At the rev-vdW-DF2 level, the reaction Ru(cod)(CO)3* → Ru(cyclo[CCH2CH2CHCHCH2CH2CH])(CO)3* + H* on Ru(0001) precovered with 7.5 NH per nm² (1.59 nm² cell, cod: 1,5-cyclooctadiene) (remark: this method missed its lab check on clean surfaces' barriers; it may split as it lands; the layer has a lower arrangement that the search missed; the barrier may be too high, as the path starts above the reactants' lowest state; the saddle has no imaginary mode on a rigid slab) shows an ETS − EIS, with the adsorbed reactant as initial state of 1.03 eV.
At the rev-vdW-DF2 level, CH2CF2(ads) → CHCF2(ads) + H(ads) on the Rh(100) surface (remark: this method missed its lab check) shows an ETS − EIS, with the adsorbed reactant as initial state of 0.49 eV and a transition-state level on the energy profile, with the gas-phase reactant as zero of -0.90 eV.
According to r²SCAN+rVV10//rev-vdW-DF2, the reaction Ir(MeCp)(cod)* → Ir(cod)* + (MeCp)* on Ir(111) precovered with 7.4 O per nm² (1.61 nm² cell, cod: 1,5-cyclooctadiene) (remark: the same calculation in rev-vdW-DF2 missed its lab check on clean surfaces' barriers; includes a transfer of charge that depends on the cell, and is probably overstated; DFT didn't follow the whole path) has an ETS − EIS, with the adsorbed reactant as initial state of 1.48 eV.
According to RPBE//rev-vdW-DF2, the reaction RuCp2* → Ru(cyclo[CCHCHCHCH])(Cp)* + H* on Al/Ru-terminated RuAl(110) (remark: the reactant is unbound in this method, so this means little) has an ETS − EIS, with the adsorbed reactant as initial state of 0.44 eV.
According to rev-vdW-DF2, the MoSi2(110) surface step SiBrN(CH3)2(a) → SiN(CH3)2(a) + Br(a) (tetragonal phase, Mo/Si-terminated) (remark: this method missed its lab check; the saddle has no imaginary mode on a rigid slab) has an ETS − EIS, with the adsorbed reactant as initial state of 0.33 eV.
At the optB88-vdW//rev-vdW-DF2 level, the reaction Ni(iPr-amd)2* → Ni(iPr-amd)* + iPr-amd* on Al-terminated NiAl(100) (iPr-amd: N,N'-diisopropylacetamidinate) (remark: the same calculation in rev-vdW-DF2 missed its lab check; an adsorbed state has a lower form, perhaps behind a barrier; the path may rise further; only an estimate, as no saddle converged) shows an ETS − EIS, with the adsorbed reactant as initial state of 0.40 eV.
According to optB88-vdW//rev-vdW-DF2, the reaction Ni(CH3CH(CH3)NCHCHNC(CH3)CH3)(iPr-dad)* → Ni(iPr-dad)* + CH3CH(CH3)NCHCHNC(CH3)CH3* on Ni/Si-terminated NiSi(010) (axes b < a < c) (iPr-dad: 1,4-diisopropyl-1,4-diazabutadiene) (remark: the same calculation in rev-vdW-DF2 missed its lab check) has an ETS − EIS, with the adsorbed reactant as initial state of 0.29 eV.
At the rev-vdW-DF2 level, the reaction HMe-amd* → Me-amd* + H* on Al/Cu-terminated θ-CuAl2(101) (HMe-amd: N,N'-dimethylacetamidine, Me-amd: N,N'-dimethylacetamidinate) (remark: this method missed its lab check) shows an ETS − EIS, with the adsorbed reactant as initial state of 0.73 eV and a transition-state level on the energy profile, with the gas-phase reactant as zero of -0.76 eV.